Computed values

LDA predicts that barium azide (BaN$_6$) in P2$_1$/m has a theoretical largest spacing between adjacent energy levels near the Fermi level of 3.769 eV and a theoretical occupied-unoccupied gap of 3.769 eV.
r2SCAN+rVV10 predicts that Ca4Al6O13 in I-43m has a theoretical largest spacing between adjacent energy levels near the Fermi level of 4.438 eV and a theoretical occupied-unoccupied gap of 4.438 eV.
HSE06 gives a Ta-for-vanadium substitution (Ta$_{V}$) in wolframite-type indium vanadate (1 in every 4 substituted) a theoretical largest spacing between adjacent energy levels near the Fermi level of 3.492 eV and a theoretical occupied-unoccupied gap of 3.492 eV.
r2SCAN gives a neutral O monovacancy (VO) in AlYO$_2$S in P4mm (supercell size: 40 atoms) a theoretical largest spacing between adjacent energy levels near the Fermi level of 2.002 eV and a theoretical occupied-unoccupied gap of 2.002 eV.
HSE06+D3(BJ) predicts that a Sb-for-S substitution (SbS) (site 1 of 6) in BiAs$_3$S$_6$ in P2$_1$/m (1 in every 24 substituted) has a theoretical largest spacing between adjacent energy levels near the Fermi level of 0.870 eV and a theoretical occupied-unoccupied gap of 0.000 eV.
HSE06 predicts that neutral Sc on the In site (ScIn) (site 2 of 3) in AlIn$_3$Sc$_3$N$_7$ in R3m (supercell size: 42 atoms) has a theoretical largest spacing between adjacent energy levels near the Fermi level of 2.211 eV and a theoretical occupied-unoccupied gap of 2.211 eV.
HSE06 predicts that Se substituting for Sb in Al3BP3Sb in Amm2 (1 in 4) has a theoretical largest spacing between adjacent energy levels near the Fermi level of 1.115 eV and a theoretical occupied-unoccupied gap of 0.000 eV.
HISS gives a Sb-for-S substitution (SbS) in sulfur trioxide (SO$_3$) in P2$_1$/c (1 in every 8 substituted) (remark: doubtful) a theoretical largest spacing between adjacent energy levels near the Fermi level of 3.541 eV.
HISS predicts that La$_2$BaS$_4$ in I$\bar{4}$2d has a theoretical largest spacing between adjacent energy levels near the Fermi level of 3.392 eV and a theoretical occupied-unoccupied gap of 3.392 eV.
PBEsol predicts that a Zn-for-Ga substitution (ZnGa) (site 1 of 2) in Ga$_2$MnS$_2$Se$_2$ in C2 (1 in every 10 substituted) has a theoretical largest spacing between adjacent energy levels near the Fermi level of 0.547 eV and a theoretical occupied-unoccupied gap of 0.000 eV.
GW (G0W0@r2SCAN) gives a Sb-for-Zn substitution (SbZn) in InZn$_2$AgS$_4$ in I$\bar{4}$2m (1 in every 10 substituted) a theoretical largest spacing between adjacent energy levels near the Fermi level of 1.104 eV and a theoretical occupied-unoccupied gap of 0.897 eV. Measurements on undoped Ag0.5In0.5ZnS2 (alloy) find an optical gap of 1.95 eV (solid solution of ZnS and AgInS2).
r2SCAN gives Cd substituting for Ag (site 2 of 2) in MgAg2SnSe4 in I-4 (1 in 8) a theoretical largest spacing between adjacent energy levels near the Fermi level of 0.580 eV and a theoretical occupied-unoccupied gap of 0.000 eV.
HSE06+D3(BJ) predicts that C$_3$Se$_2$Cl$_4$ in P2$_1$/m has a theoretical largest spacing between adjacent energy levels near the Fermi level of 2.533 eV and a theoretical occupied-unoccupied gap of 2.533 eV.
r2SCAN+rVV10 predicts that Al substituting for Pb in Sr2CaPbSe4 in P2/m (1 in 4) has a theoretical largest spacing between adjacent energy levels near the Fermi level of 1.325 eV and a theoretical occupied-unoccupied gap of 0.452 eV.
AM05 predicts that neutral P on the As site (PAs) (next to 4 In) in AlIn$_7$P$_4$As$_4$ in Cmm2 (supercell size: 32 atoms) has a theoretical largest spacing between adjacent energy levels near the Fermi level of 0.367 eV and a theoretical occupied-unoccupied gap of 0.367 eV.
HSE06 predicts that a neutral H vacancy (site 2 of 3) in Rb4KH5 in R-3m (40-atom cell) has a theoretical largest spacing between adjacent energy levels near the Fermi level of 2.566 eV, a theoretical occupied-unoccupied gap of 1.014 eV, a M$_{tot}$ per cell of 1 μ_B and a largest local magnetic moment (spin contribution) of 0.016 μ_B.